- NiNb$_3$(PO$_4$)$_6$ (P1): r2SCAN+U net magnetic moment 0.03 μB per atom
- La2PTe (R-3m): r2SCAN+rVV10 elastic constant (C11) 117 GPa, elastic constant (C12) 35.3 GPa, elastic constant (C13) 52.5 GPa, elastic constant (C33) 104 GPa, elastic constant (C44) 55.6 GPa, elastic constant (C14) 22.7 GPa
- Cs$_2$CeS$_2$Br$_2$ (I4/mmm): r2SCAN+rVV10 shifted to the HSE06 gap calculated onset above band gap 0.13 eV, onset of direct absorption at 10 per μm 2.58 eV, direct absorption at 589 nm 4.2 per μm, efficiency of an ideal solar cell 0.5 μm thick by direct absorption 29.4 %
- Zr$_5$CP$_3$ (P6$_3$/mcm): DFT-r2SCAN unscreened plasma energy of free electrons 2.64 eV, least unscreened plasma energy over polarisations 2.20 eV, lowest plasmon 19.71 eV, plasmonic quality −ε1/ε2 at 633 nm 0.01, sunlight absorbed by an opaque piece 43 %, daylight through a 10 nm film 23 %